As vacancy near the interface of pseudomorphic Al0.25Ga0.75As on GaAs(001), 5.0 Å into the Al0.25Ga0.75As from interface 1, at a site bonded to 1 Al + 3 Ga by HSE06 (remark: one site in one model; a metastable level; includes a wider rearrangement of the stack; this method missed its lab check) -> E_t − E_v (0/-1), Al0.25Ga0.75As 0.75 eV, trap depth below the Al0.25Ga0.75As conduction band edge, 0/-1 transition 0.82 eV